Calculated properties

A Ge–Ga defect pair (Ge_Zr–Ga_Zr) in monoclinic ZrO₂ (space group P2₁/c) (charge 0, spin 1/2, about C1 symmetry, nucleus: Ge with 6 O at 1.87 to 2.00 Å, part of the defect, 1.88 Å from the atom with the most spin) was studied in HSE06 (remark: a lower, rearranged state exists), where its germanium-73 quadrupole coupling constant (QCC) equals -11.8 MHz, its asymmetry parameter η equals 0.14, its site spin magnetisation (Voronoi-cell integration) equals -0.008 electrons, its spin-up minus spin-down s occupation in the atom's PAW sphere equals -0.004 electrons and its spin-up minus spin-down p occupation in the atom's PAW sphere equals -0.006 electrons.

an O vacancy with added 2 H near the interface of SiO2 on relaxed Si0.5Ge0.5(001) (0.0 Å from interface 1 on the amorphous SiO₂ side) was studied in HISS (remark: one site in one model; shallow levels aren't counted), where its lowest-energy charge state over the entire Si₀.₅Ge₀.₅ bandgap equals 0.00 e.

Within PBEsol, a vacancy–Au defect pair (Va_Ni–Au_Ni) in Ni (in the most stable geometry along its diffusion pathway) (remark: the same calculation in RPBE missed its lab check) is found to have a trace of the relaxation volume tensor of 3.1 Å3.

Within ωB97M-V/SMD//B3LYP-D4, NH₃-mediated Si–Ge bond hydrolysis in SiH(OH)₂–GeH₃ (SiGe cluster model) in water (3 additional explicit H₂O, etchant at 1 mol L⁻¹, associative reaction path) (remark: this method missed its lab check) is found to have an electronic energy change from the isolated reactants to the product complex of -137.8 kJ/mol.

Bi_6/β-Si₃N₄(10-10), NH₂ density 4.5 nm⁻², NH density 4.5 nm⁻² (lowest total energy among the structures sampled, no cluster-surface reaction) was studied in HSE06+D3(BJ)//r2SCAN+rVV10 (remark: the same calculation in r2SCAN+rVV10 missed its lab check), where its binding energy per atom relative to isolated adatoms (positive = bound) equals 1.81 eV, its energy released per atom on forming the adsorbed cluster from free gas-phase atoms (positive if exothermic) equals 2.31 eV and its fragmentation energy into adsorbed clusters of 4 and 2 atoms equals 0.88 eV.

Within r2SCAN on HSE06 geometries, C on O's site next to Sr on Hf's site in monoclinic HfO2 (space group P21/c) (charge -1, spin 1/2, on the O site with 3 Hf at a mean 2.08 Å, about C1 symmetry, nucleus: Hf with 7 O at 2.04 to 2.23 Å, 3.11 Å from the atom with the most spin) is found to have a site spin magnetisation (Voronoi-cell integration) of 0.010 electrons.

A substitutional B impurity at the Si site (B_Si) in HfSiO₄ (space group I4₁/amd) (total magnetization (μB): 1 for q = 0, 0 for q = -1) was studied in HSE06, where its (0/-1) CTL above the VBM equals 1.17 eV and its (0/-1) CTL below the CBM equals 6.08 eV.

A substitutional Au impurity at the Sn site (Au_Sn) in tetragonal rutile SnO₂ (charge 0, spin 1/2, about C2h symmetry, nucleus: O with 1 Au at 2.02 Å and 2 Sn at 2.09 Å, 2.02 Å from the atom with the most spin, mean of 2 alike) was studied in r2SCAN on HSE06 geometries, where its ¹⁷O quadrupole coupling constant equals 9.02 MHz and its site spin magnetisation (Voronoi-cell integration) equals 0.020 electrons.

Within DD-PBE0 on HSE06 geometries, Ru on Al's site in wurtzite AlN (space group P63mc) (charge 0, spin 1/2, about C1 symmetry, nucleus: Al with 4 N at 1.86 to 1.89 Å, 3.21 Å from the atom with the most spin) (remark: the isotropic part lacks core polarization) is found to have an a_iso(²⁷Al) of 23.7 MHz and an axial part b of the aluminum-27 hyperfine interaction (A∥ = A_iso + 2b) of 1.62 MHz.

An O atom (bonded to 1 In, 1 Ga and 2 Zn; 3.95 Å from the defect) at an O vacancy (charge +2; the missing O was bonded to 2 Ga and 2 Zn; nearest metals Ga at 2.1 Å, Zn at 2.2 Å, Zn at 2.5 Å, Ga at 2.6 Å and Ga at 3.4 Å) in amorphous indium gallium zinc oxide with an atomic ratio of In:Ga:Zn = 1:2:1 was studied in LAK on r2SCAN geometries (remark: such values missed their lab check; a learned potential made the glass), where its C_Q(¹⁷O) equals 1.56 MHz.

I loss from SiH₂I₂* to give SiH₂I* and I* on the Si-terminated (10-12) facet of NbSi₂ already carrying 6.5 Br adatoms per nm² (in-plane cell area 1.53 nm²) was studied in optB88-vdW//rev-vdW-DF2 (remark: the same calculation in rev-vdW-DF2 missed its lab check on clean surfaces' barriers; the surface itself rearranges; the layer rearranges into a higher form than its reference, and a lower one may exist; the barrier may be too low, as DFT didn't follow the whole path), where its energy barrier for the surface reaction from the adsorbed initial state equals 1.69 eV, its reverse activation energy relative to the separately adsorbed products equals 1.36 eV and its transition-state level on the energy profile, with the gas-phase reactant as zero equals 1.09 eV.

CH₃CH₂OH adsorbed on the Ru(0001) surface precovered with 2.9 × 10^14 CH₂CHCH₂/cm² (in-plane cell area 1.02 nm²) was studied in r2SCAN+rVV10//rev-vdW-DF2 (remark: the same calculation in rev-vdW-DF2 missed its lab check on clean surfaces), where its Ead (negative = bound) equals -0.76 eV.